{"formula": "amorphous form of In2O3", "case": "O atom (bonded to 4 In; 2.75 Å from the defect) at an O vacancy holding one H (charge +1; as H on metal; the missing O was bonded to 4 In; nearest metals In at 2.1 Å, In at 2.1 Å, In at 2.4 Å, In at 2.5 Å and In at 3.5 Å)", "xc": "HSE06 on r²SCAN geometries", "remark": "such values missed their lab check; a learned potential made the glass", "¹⁷O C_Q [MHz]": -2.06}
{"formula": "indium gallium oxide (amorphous, 1 In per 5 Ga)", "case": "O atom (bonded to 3 Ga; 2.93 Å from the defect) at an O vacancy holding one H (charge -1; as H on metal; the missing O was bonded to 3 Ga; nearest metals Ga at 2.0 Å, Ga at 2.2 Å, Ga at 2.2 Å, Ga at 3.4 Å and In at 3.5 Å)", "xc": "HSE06 on r²SCAN geometries", "remark": "such values missed their lab check; a learned potential made the glass; it may ionize in a larger cell; metals trap two of the electrons, and in HSE06 such forms are almost never as stable as charge +1", "¹⁷O C_Q [MHz]": 6.58}
{"formula": "indium gallium oxide (amorphous, 2 In per 1 Ga)", "case": "O atom (bonded to 1 In and 2 Ga; 3.41 Å from the defect) at interstitial H (charge +1; as a hydroxyl; nearest metals In at 2.6 Å, Ga at 2.6 Å, In at 2.7 Å, In at 2.8 Å and In at 3.5 Å)", "xc": "LAK on r²SCAN geometries", "remark": "such values missed their lab check; a learned potential made the glass", "¹⁷O C_Q [MHz]": 4.34}
{"formula": "amorphous multicomponent oxide with In, Ga and Zn cations in a mole ratio of 2:1:2", "case": "O atom (bonded to 1 In, 1 Ga and 1 Zn; 3.43 Å from the defect) at interstitial H (charge -1; as H on metal; nearest metals In at 1.8 Å, In at 2.2 Å, Ga at 2.7 Å, Zn at 2.8 Å and Ga at 2.9 Å)", "xc": "LAK on r²SCAN geometries", "remark": "such values missed their lab check; a learned potential made the glass; usually not the lowest form at this charge", "¹⁷O C_Q [MHz]": 3.34}